1. CO/Mo(111): detailed balance with unit sticking on r²SCAN+rVV10//rev-vdW-DF2 (remark: the same calculation in rev-vdW-DF2 missed its lab check on binding energies) base-10 logarithm of the desorption rate constant in s⁻¹ at 200 °C -6.6, base-10 logarithm of the desorption rate constant in s⁻¹ at 300 °C -2.6, base-10 logarithm of the desorption rate constant in s⁻¹ at 400 °C 0.1
2. amorphous InGaZnO4 (cooled at 3 K/ps), O atom (neighbours Ga at 1.89 Å (which has 5 O), Ga at 2.04 Å (5 O), Zn at 2.10 Å (4 O), In at 2.23 Å (6 O)), defect-free, quenched sample 3, 1 eV broadening, energy scale calibrated to ZnO's measured peak: r²SCAN with a full core hole (remark: not checked against measurements; a learned potential made the glass) peak absorption cross section at the oxygen K edge (1st peak out of 2) 1.29 Mb, X-ray absorption cross-section σ at the 2nd of 2 O K-edge peaks 0.79 Mb
3. the gas-phase silylation MoO2I2 + SiH4 → MoO2(SiH3)I + HI: transition-state theory with Eckart tunneling on PBE0-D3(BJ)//ωB97X-D3(BJ) (remark: not checked against measurements) log10 of the bimolecular rate constant in cm³/(molecule·s) at 100 °C (high-pressure limit) -32.9, log10 of the bimolecular rate constant in cm³/(molecule·s) at 200 °C (high-pressure limit) -28.6, log10 of the bimolecular rate constant in cm³/(molecule·s) at 300 °C (high-pressure limit) -25.7, log10 of the bimolecular rate constant in cm³/(molecule·s) at 400 °C (high-pressure limit) -23.7
4. free-standing θ-Al₂O₃(100) slab (C2/m) with 6 cation layers, 11.8 × 2.9 × 5.6 Å cell setting, 2×1 lateral supercell, uptake of 2 NH₃ per 33 Å² of each surface: one-shot HSE06 on r²SCAN+rVV10 orbitals and geometries (remark: not checked against measurements) surface energy σ (mean of both faces, relative to the crystal and free NH3 at 0 K) 0.2 J/m2, 0 K formation energy E_f relative to bulk corundum (R3̄c) and NH₃(g) 77.7 meV per cation, energy of the crystal that it was cut from relative to the bulk α (corundum, R-3c) phase 45.1 meV per cation, integral adsorption energy per NH₃, starting from the uncovered film (negative for exothermic uptake) -0.492 eV
5. (2×1)-reconstructed Si(100) surface with each dimer atom capped by one F, Cl atom (in Cl3Zr; bonded to Zr; one of 3 alike) of reacted ZrCl4 (split into Cl3FZr (with F from the slab, on F) and Cl (on Si)), θ = 0.85 nm⁻²: r²SCAN on r²SCAN+rVV10 geometries (remark: other products may be lower) ground-state Bader charge of Cl -0.57 e, Cl Bader charge (core-hole state, incl. hole charge) 0.12 e, gain in QTAIM electron population of the adsorbate due to the core hole (exaggerates the charge transfer) 0.14, spread of the Cl 2p3/2 initial-state shifts across like atoms (highest minus lowest) 0.09 eV
6. AsH₃ adsorbed on the Ru(0001)(2×2)-O surface with O in hcp hollows at 1/4 ML, undissociated, 0.99 molecules/nm²: r²SCAN+rVV10 (remark: at best metastable, as a reacted form is lower in r2SCAN+rVV10) slab deformation energy 0.03 eV, ΔE_def of the adsorbate 0.10 eV, adsorbate-slab interaction energy, excluding deformation energies -1.77 eV, nonlocal vdW term of the adsorption energy -0.31 eV, ΔZPE_ads 0.08 eV, highest normal-mode wavenumber of the adsorbate in the harmonic approximation 2229 cm⁻¹
7. amorphous In-Ga-Zn-O (In:Ga:Zn = 4:2:3), In atom (bonded to 6 O at 2.06 to 2.32 Å), quenched, defect-free, sample ID 3: r²SCAN with semicore states (remark: such values missed their lab check, which had only other elements; a learned potential made the glass) quadrupole coupling constant C_Q of ¹¹⁵In -310 MHz
8. SiH₂F⁻ formation by electron attachment to gas-phase SiH₂FI with loss of a neutral iodine atom: ωB97M-V//ωB97X-D3(BJ) (remark: not checked against measurements) thermochemical threshold at 0 K 1.72 eV
9. hydroxylated β-Ga₂O₃(010) (5.8 terminal and 5.8 bridging OH/nm²) after adsorption of 4.4 HF/nm², removal of one surface atom as GaF3(g), 1.37 nm² surface cell: HSE06//r²SCAN+rVV10 (remark: not checked against measurements; an upper bound) removal energy at the easiest site found, with any ligands taken from the surface 5.22 eV
10. aluminum impurity at the CSL Σ3 (112)[11̄0] symmetric tilt boundary in face-centred cubic iridium, one solute per 0.72 nm² of boundary area: RPBE (remark: only its sign in r2SCAN was checked against measurements) Rice-Wang change in work of separation per solute atom, solute left in its as-cleaved position (negative if embrittling) -0.35 eV
11. perovskite SrTiO₃ supercell of 8 formula units with 1 Ti replaced by In and 1 H added interstitially, lowest-energy configuration found, zero stress, space group P1, pseudocubic axes with a ≤ b ≤ c: r²SCAN+rVV10 (remark: not checked against measurements; the cell is polar, so this may be a frozen ferroelectric's response; omits the quantum motion that keeps real SrTiO3 non-polar; includes local shifts around the defects) ionic polarisation using formal charges 15.6 μC/cm2
12. gaseous TeHMe, name: hydrido(methyl)tellurium: r²SCAN-D4//ωB97X-D3(BJ) (remark: not checked against measurements; the ion is at best metastable) adiabatic electron affinity (anion is a weakly bound complex of fragments) 0.06 eV, vertical detachment energy (VDE) of the anion as a loosely bound fragment complex 2.09 eV
13. diamond-cubic Ge (Fd3̄m), oxygen on a lattice site, total spin moment of 1 μB in the -1 charge state and 0 μB in the -2 charge state: DD-r²SCAN (remark: it has rearranged away from the named sites; such values missed their lab check) emission linewidth at 0 K for hole capture by the -2 charge state 0.09 eV
14. Ti(CH₃)₂* dissociation into Ti(CH₂)(CH₃)* and H* on the Si-terminated C49-TiSi₂(021) surface (a < c < b): r²SCAN+rVV10//rev-vdW-DF2 (remark: this method puts whole depositions too far uphill; a bond is so stretched that an adsorbate may be little more than its pieces) reaction energy E_rxn, non-interacting separate adsorbates -0.32 eV
15. Pnma Rh2Si(010) with 12.4 O atoms per nm², deposited at random and annealed, sample-averaged (N = 2), 80 Å² surface area per cell: r²SCAN + Boltzmann transport (remark: this method missed its lab check on pure metals; a wider cell would probably scatter more; some of the deposited atoms didn't stay) diffuse scattering fraction 1 - p (0 for specular scattering) 0.697, current-direction-averaged slope of film resistivity versus inverse thickness per surface, thick-film limit 16.39 μΩ cm nm, (ρ − ρ_bulk)·d per surface of a thick film, current parallel to [100] 21.58 μΩ cm nm, (ρ − ρ_bulk)·d per surface of a thick film, current parallel to [001] 11.19 μΩ cm nm
16. the gas-phase reaction AlH2Cp → AlH2 + Cp: a collision-limit estimate on r²SCAN-D4//PBE0-D3(BJ) with Lindemann falloff (remark: not checked against measurements) log10 of an upper bound on the rate constant in s⁻¹ at 300 °C, in 100 Pa of N₂ -10.6
17. LuTe3 (Cmcm), r2SCAN structure, axes a < c < b: r²SCAN + Boltzmann transport with a constant mean free path (remark: not checked against measurements; without dispersion, so weakly bound layers or chains may lie too far apart) three-axis average of the transverse orbital MR at a field-mean free path product of 100 T nm 1.5 %, three-axis average of the transverse orbital MR at a field-mean free path product of 1000 T nm 80 %, longitudinal orbital MR ratio [ρ(B) − ρ(0)]/ρ(0) at Bℓ = 100 T nm, three-axis mean 0.68 %, longitudinal orbital MR ratio [ρ(B) − ρ(0)]/ρ(0) at Bℓ = 1000 T nm, three-axis mean 16 %
18. In₂O₃ (amorphous), O atom (of a hydroxyl; neighbours In at 2.18 Å (which has 6 O), In at 2.18 Å (5 O), In at 2.57 Å (6 O); H at 0.970 Å; 0.97 Å from the defect) at interstitial H (charge +1; as a hydroxyl; nearest metals In at 2.6 Å, In at 2.6 Å, In at 2.8 Å, In at 2.8 Å and In at 3.5 Å): LAK ΔSCF on r²SCAN geometries (remark: a learned potential made the glass; without the cell's charged background, about 0.2 eV higher per unit of positive charge) E_B(O 1s) − ⟨E_B(O 1s, defect-free film)⟩ 2.54 eV
19. SiC (P63mc), 4H polytype, in shear on (10-10) along [0001], other stresses relaxed: RPBE true stress in shear at 1.4% strain 2.18 GPa, true stress in shear at 3.5% strain 5.45 GPa, true stress in shear at 7% strain 10.8 GPa, true stress in shear at 10.5% strain 16.0 GPa, true stress in shear at 14% strain 20.9 GPa, true stress in shear at 17.5% strain 25.2 GPa
20. β-Si₃N₄, germanium–vacancy complex (Ge(Si)–V(N)), charge state -3, at the N site coordinated by 3 Si at 1.73–1.74 Å: DFT (r2SCAN) Si Bader charge (one atom, 3.2 Å from the defect center) 3.09 e, mean Bader charge per atom for 2 N atoms lying 3.3 Å from the defect center -2.33 e, N Bader charge (one atom, 3.5 Å from the defect center) -2.33 e, mean Bader charge per atom for 2 N atoms lying 3.6 Å from the defect center -2.33 e, Si Bader charge (one atom, 3.8 Å from the defect center) 3.09 e
21. bare Ta(110), surface Ta atom (bonded to 10 Ta, and to 2 O and C of the adsorbate; level with the adsorbate-free surface's top heavy atom) beside reacted acetic acid (split into C2H3O (on Ta) and OH (on Ta)), coverage 0.81 per nm²: r²SCAN ΔSCF on r²SCAN+rVV10 geometries (remark: other products may be lower) Ta 4f7/2 core-electron binding energy (CEBE) from E_F on a scale anchored to one measured line 22.38 eV, XPS chemical shift of Ta 4f7/2 from the substrate component 0.81 eV, initial-state part of BE(Ta 4f7/2) − BE(substrate Ta 4f7/2) 0.86 eV, final-state relaxation term in BE(Ta 4f7/2) − BE(substrate Ta 4f7/2) -0.05 eV
22. CH₃C(CH₃)CH₃/ε-TaN(101̄1) (N-terminated surface): rev-vdW-DF2 minimum adsorbate–surface C–Ta distance 2.33 Å, minimum adsorbate–surface H–Ta distance 2.04 Å, length of the C–C bond in the adsorbed state 1.53 Å, adsorbate C–H bond length 1.16 Å
23. an interstitial O2 molecule in amorphous In-Ga-Zn oxide (In:Ga:Zn = 5:1:3), mean over sites beside voids: HISS (remark: a learned potential made the glass; not checked against measurements, and a related check on crystals missed) (0/-1) thermodynamic transition level below the conduction band edge 0.96 eV, (-1/-2) thermodynamic transition level below the conduction band edge 0.54 eV
24. a-In-Ga-O (In:Ga = 1:1) containing an O_i defect, at a site where it rests at charge 0 as a peroxide ion, with O bonded to In at 2.19 Å, In at 2.24 Å, Ga at 2.33 Å, and O bonded to Ga at 1.87 Å, In at 2.36 Å: HISS (remark: a learned potential made the glass; not checked against measurements, and a related check on crystals missed; a single hole may be bound too weakly; one site in one model) (0/-1) thermodynamic transition level below the conduction band edge 1.28 eV, (-1/-2) thermodynamic transition level below the conduction band edge 1.19 eV, acceptor ionization energy (0/-1) 2.23 eV, (-1/-2) thermodynamic transition level above the valence band edge 2.31 eV